- Rb$_{2}$AlInBi$_{2}$H$_{2}$ in No. 6: PBEsol mixing energy relative to RbInBiH and RbAlBiH in the P3m1 structure 1.483 meV per atom